First-principles data

tetragonal TiAlN2 (I41/amd), interstitial P (P(i)), P kicks out one N and occupies its site, P2 partial pressure of 1 bar, neglecting compound formation / PBEsol on rescaled r2SCAN geometries (remark: not checked against measurements; the small cell strains the interstitial, raising its energy) / log10 of the phosphorus solubility (atoms per host atom) at 100 °C: -90.6 / log10 of the phosphorus solubility (atoms per host atom) at 400 °C: -52.4 / log10 of the phosphorus solubility (atoms per host atom) at 800 °C: -34.7
orthorhombic titanium monosilicide (Pnma), interstitial P (P(i)), in equilibrium with PH3 and H2 at 1 bar each, compound phases excluded / r2SCAN (remark: not checked against measurements) / log10 of the phosphorus solubility (atoms per host atom) at 100 °C: -40.1 / log10 of the phosphorus solubility (atoms per host atom) at 400 °C: -22.0 / log10 of the phosphorus solubility (atoms per host atom) at 800 °C: -13.5
cubic purple plague (Fm-3m), interstitial P (P(i)), P kicks out one Au and occupies its site, P2 partial pressure of 1 bar, neglecting compound formation / RPBE on rescaled r2SCAN geometries (remark: not checked against measurements; the lowest interstitial has a host atom off its site, which may take a high barrier to reach; in the undisturbed crystal it would dissolve less, bind to vacancies more strongly and perhaps move faster) / log10 of the phosphorus solubility (atoms per host atom) at 100 °C: -20.1 / log10 of the phosphorus solubility (atoms per host atom) at 400 °C: -12.9 / log10 of the phosphorus solubility (atoms per host atom) at 800 °C: -9.4
cubic hafnium nitride (Fm-3m), interstitial P (P(i)), P kicks out one N and occupies its site, P2 partial pressure of 1 bar, neglecting compound formation / PBEsol on rescaled r2SCAN geometries (remark: not checked against measurements; the small cell strains the interstitial, raising its energy) / log10 of the phosphorus solubility (atoms per host atom) at 100 °C: -75.7 / log10 of the phosphorus solubility (atoms per host atom) at 400 °C: -44.0 / log10 of the phosphorus solubility (atoms per host atom) at 800 °C: -29.3